{"compound": "NbW2S6", "system": "sheet", "method": "PBE", "DOS within ~0.2 eV of EF [states/eV per atom]": 0.351}
{"compound": "Mo1 Nb1 Si6 V1", "space_group": "P2, No. 3", "method": "LDA", "DOS within ~0.2 eV of EF [states/eV per atom]": 0.413}